First-principles data

Formula; Case; Method; Remark; Result
Si(111):H with one H on every atop site; band of the symmetric C-H stretch of CH3 bonded to Si (3 modes per cell) at the reacting site after the step Si-H* + SiMe3(NMe2) → Si-SiMe3* + HNMe2, supercell cross-section 1.2 nm²; r²SCAN+rVV10; the product may have lower forms; "mean length of the bonds involved in the stretch 1.094 Å; interatomic force constant along the bond axis, from the Cartesian Hessian 30.0 eV/Å²"
dried non-crystalline SiO2 with strained, surface-exposed Si and an areal density of 1.4 free OH per nm²; "band of the Si-O stretch of O bonded to Hf and Si (mixed with the Hf-O stretch of O bonded to Hf and Si; one mode per cell) at the reacting site after the step O-H* + HfCl4 → O-HfCl3* + HCl, supercell cross-section 1.5 nm²"; r²SCAN+rVV10; "one small patch, and a learned potential made the glass; the product may have lower forms"; "mean length of the bonds involved in the stretch 1.628 Å; interatomic force constant along the bond axis, from the Cartesian Hessian 21.6 eV/Å²; weight of the assigned motion in the band 51 %"